DFT (PBEsol) run on GeBi2S2Te2, Cl_S (6-fold site) in a sheet, substitution level 1/8 (remark: doubtful) finished: total spin magnetic moment of the cell = 0.350 μ_B, maximum site-projected spin moment = 0.012 μ_B
PET-OMat-S (machine-learned potential) run on Sn2SiGe3 (11-20) surface in P3m1, H-terminated 8.4 Å slab finished: surface energy γ relative to the bulk crystal and gas-phase H2 = 0.205 J/m^2
DFT (PBEsol) run on Ga2InSc3N6 in Cm, neutral Sc_Ga (site 1 of 2), 24-atom supercell, referenced to the pure elements finished: E_form = -3.79 eV
PET-OMat-S (machine-learned potential) run on Sr2CN2Cl2 (0 1 0) surface in C2/m, 4.2 Å thick finished: E_surf = 0.35 J/m^2
PBE+D3(BJ) run on GaIn3Se3S in P3m1, neutral In_Se (site 3 of 3), supercell of 32 atoms (remark: doubtful: the moment doesn't fit the electron count, so bands are partly filled on this k-mesh) finished: total spin magnetic moment of the cell = 0.556 μ_B, maximum site-projected spin moment = 0.059 μ_B
optB88-vdW run on Sn3SiO8 in Cmmm, N_O (next to 1 Si and 2 Sn), substitution level 1/16 finished: total spin magnetic moment of the cell = 1 μ_B, maximum site-projected spin moment = 0.569 μ_B
DFT (PBE) run on zinc(II) selenide (1 1 0) surface, 8.0 Å thick finished: ionization potential = 5.58 eV [observed: ionisation energy = 6.82 eV ((110) face, photothreshold)]
r2SCAN meta-GGA run on CrW2NbP2 (1 1 0) surface in P4mm, 9.0 Å thick (remark: doubtful) finished: work function Φ = 4.72 eV
DFT (PBEsol) run on HfVO4 in P-421m, (100) surface, 9.3 Å film (remark: doubtful: differences from other cells or methods may come from unequal k-meshes, smearings or other settings) finished: spin polarization near E_F = 99.92 %
DFT (PBE) run on Sn2CdNi (10-10) surface in P-3m1, 3.7 Å thick finished: DOS within ~0.2 eV of E_F = 0.753 states/eV per atom
DFT (PBE) run on In2CO (11-20) surface in P3m1, 7.4 Å thick finished: E_surf = 0.86 J/m^2
WC run on SnKCsCl6 (1 1 0) surface in F-43m, 3.7 Å thick finished: electron affinity (EA) = 4.11 eV
PET-MAD-S 1.6 (machine-learned potential) run on MgBa2 in I4/mcm, neutral V_Ba, supercell size: 24 atoms, chemical potential limit: Ba-rich finished: E_form = 1.10 eV
DFT-LDA run on TlGaSeTe in P-6m2, Sb substituting for Te, 1 in 8 (remark: doubtful: it includes the strain energy of another functional's geometry) finished: substitution energy = 0.97 eV
r2SCAN meta-GGA run on Li4NCl (11-20) surface in R-3m, 7.2 Å thick finished: calculated band gap = 1.80 eV
HSE06@PBE run on AlB2N3 in I-4m2 finished: calculated lowest direct bandgap = 5.015 eV
r2SCAN meta-GGA run on AlGa2PAs2 (1 0 0) surface in I-4m2, 7.9 Å thick finished: ionization potential = 5.48 eV
revPBE run on Ni, (10-10) film, about 9 Å thick, with Au for the outermost Ni finished: DOS within ~0.2 eV of E_F = 1.586 states/eV per atom, spin polarization near E_F = -80.22 %, maximum site-projected spin moment = 0.695 μ_B
DFT (PBEsol) run on LuLaN2 (1 1 0) surface in P4/mmm, 7.5 Å thick (remark: doubtful: it includes the strain energy of another functional's geometry) finished: E_surf = 0.72 J/m^2
r2SCAN meta-GGA run on zircon-type bismuth orthovanadate (1 1 0) surface, 10.3 Å thick finished: nearest-neighbor distance averaged over all atoms = 1.806 angstrom, slab thickness between the outermost nuclei = 9.633 angstrom, closest atom–atom distance = 1.661 angstrom
AM05 run on SnZrTe in P4/nmm, Hf_Zr, substitution level 1/8 finished: DOS within ~0.4 eV of E_F = 0.272 states/eV per atom
DFT (PBE) run on GeSnC2 (11-20) surface in R3m, 6.8 Å thick finished: DOS within ~0.2 eV of E_F = 0.188 states/eV per atom
r2SCAN meta-GGA run on Al3InGa2Sb6 in P1 finished: hole effective mass (harmonic mean over directions) = 0.156 m₀, E_mix (ref. In2GaSb3 and Al2GaSb3, both Cc) = 2.714 meV atom⁻¹
DFT (PBEsol) run on AlScIn2O6 in P-6m2, Cl_O (next to 1 Al), substitution level 1/18 finished: lattice parameter a = 3.381 angstrom, unit cell dimension c = 12.60 angstrom, avg. dopant–NN distance = 2.242 angstrom, relative variation of the volume per atom = 4.941 %